compound & symmetry & theory & result \\
\hline
Ca₃Mg₂Pt₃In & Amm2, orthorhombic & r2SCAN & product of resistivity and electron mean free path along the least favourable axis 20.6 ×10⁻¹⁶ Ω m² \\
Au₈InSb₂ & P-1, triclinic & r2SCAN & product of resistivity and electron mean free path along the least favourable axis 24.9 ×10⁻¹⁶ Ω m² \\
Sr2Pd6GaGe & C2/m & r2SCAN & product of resistivity and electron mean free path along the least favourable axis 29.1 ×10⁻¹⁶ Ω m² \\
ScMnCoSi₂ & I-4m2, tetragonal & r2SCAN & product of resistivity and electron mean free path along the least favourable axis 24.3 ×10⁻¹⁶ Ω m²; transport spin polarization 55 % \\
LaNiAgSn2 & P4/nmm & r2SCAN & product of resistivity and electron mean free path along the least favourable axis 28.5 ×10⁻¹⁶ Ω m² \\
V₄SiAs₂ & I4/mcm, tetragonal & r2SCAN & product of resistivity and electron mean free path along the least favourable axis 30.6 ×10⁻¹⁶ Ω m² \\
Ni₃CrSe₂S₂ & Cmm2, orthorhombic & r2SCAN & product of resistivity and electron mean free path along the least favourable axis 28.2 ×10⁻¹⁶ Ω m²; transport spin polarization -38 % \\
MgAu2Ga3 & Immm & r2SCAN & product of resistivity and electron mean free path along the least favourable axis 24.8 ×10⁻¹⁶ Ω m² \\
ZrRuIn₅ & P4/mmm, tetragonal & r2SCAN & product of resistivity and electron mean free path along the least favourable axis 19.4 ×10⁻¹⁶ Ω m² \\
La₂FeC₂ & Pnma, orthorhombic & r2SCAN & product of resistivity and electron mean free path along the least favourable axis 53.4 ×10⁻¹⁶ Ω m² \\
Sc₂HfRh₃Si₃ & Amm2, orthorhombic & r2SCAN & product of resistivity and electron mean free path along the least favourable axis 52.7 ×10⁻¹⁶ Ω m² \\
MgGa₂As₂ & P2/m, monoclinic & r2SCAN & product of resistivity and electron mean free path along the least favourable axis 346 ×10⁻¹⁶ Ω m² \\